First-principles data

r²SCAN+rVV10 predicts that rhombohedral AlCdPoSb in R3m has an enthalpy of formation of -0.2 eV/atom.

r²SCAN+rVV10 predicts that monoclinic potassium europium iodide KEu2I5 in P2_1/c has an average QTAIM atomic volume of K of 23.3 Å^3, an average QTAIM atomic volume of Eu of 22.2 Å^3 and an average QTAIM atomic volume of I of 48.0 Å^3.

r²SCAN+rVV10 predicts that Ge4Te9 in Pca21 has a m*h,b of 0.56 m0, a hole effective mass along a of 1.9 m0 and a mh* along c of 2.5 m0.

r²SCAN+rVV10 predicts that monoclinic potassium uranium vanadium telluride K3U2VTe6 in C2/m has an effective mass of electrons along the crystallographic b axis of 2.0 m0 and an electron effective mass along a direction 3° from [100] of 7.6 m0.

r²SCAN+U gives tetragonal AsCrMnO6 in P4_2nm a magnetic Curie temperature of 72 K, a mean-field ordering temperature of 120 K, a ΘCW of -123 K and a spin-wave bandwidth of 31 meV.

r2SCAN predicts that orthorhombic W5Mo intermetallic in Cmmm has a real part ε1 of the complex permittivity for 633 nm light of 5.4 and an absorptive part ε2 of the complex permittivity for 633 nm light of 26.

r2SCAN predicts that tetragonal Ta3Nb4Zn intermetallic in P4/mmm has an optical absorption per unit volume of a small spherical particle in water between 400 and 700 nm of 15 μm²/μm³ and an optical absorption per unit volume of a small spherical particle in water between 700 and 1350 nm of 4.0 μm²/μm³.

r²SCAN+rVV10 gives orthorhombic rubidium yttrium gold telluride RbYAuTe3 in Cmcm a shortest Au–Te distance of 2.74 Å, a shortest Y–Te distance of 3.07 Å and a shortest Rb–Te distance of 3.63 Å.

r²SCAN+rVV10 gives triclinic C18H14F2N2Si in P-1 an electron band mass of 8.30 m0.

r2SCAN gives orthorhombic CuH2Na5O4 in Pnma an electron effective mass for density of states calculations of 0.86 m0, a 300 K effective density of conduction-band states NC of 2e+19 cm⁻³, an energy separation to the next conduction band of 0.53 eV, a valence-band hole effective mass of 30 m0, a valence band DOS mass of 24 m0 and a hole effective density of states (Nv) at 300 K of 3e+21 cm⁻³.

r2SCAN predicts that high-temperature Ir2LaSi2 has a lanthanum 5d occupation number per atom of 2.2, a La 5d-band center vs. EF (occupied states) of -3.06 eV, a lanthanum 4f occupation number per atom of 0.2, a La 4f-band center vs. EF (occupied states) of -2.18 eV, an iridium 5d occupation number per atom of 8.1 and an Ir 5d-band center vs. EF (occupied states) of -3.29 eV.

r2SCAN gives monoclinic La2Ir2In3 intermetallic in C2/m a La 5d contribution to N(EF) in states per eV per La atom of 0.62, a La 4f contribution to N(EF) in states per eV per La atom of 0.086, an Ir 5d contribution to N(EF) in states per eV per Ir atom of 0.38, an In 5s contribution to N(EF) in states per eV per In atom of 0.048 and an In 5p contribution to N(EF) in states per eV per In atom of 0.39.